## bare Ru(0001) against amorphous Si₃N₄ having 4.3 NH₂ and 4.3 NH sites per nm², initial uptake of bis(ethylcyclopentadienyl)ruthenium after the inhibitor C6H6 (100 Pa; a full layer wherever it stays), precursor gas at 10 Pa
transition-state theory on rev-vdW-DF2//r2SCAN+rVV10 (no better than guessing on published processes) results
remark: this method missed its lab check on sticking probabilities; first steps on ideal surfaces, not a film's selectivity; one patch of a glass that a learned potential made; the slab has a lower form; this approach missed its lab check on selectivity; uptake on Ru(0001) is rough; uptake on Si3N4 is rough
base-10 logarithm of the uptake rate on Ru(0001) relative to Si₃N₄ at 150 °C: 8.3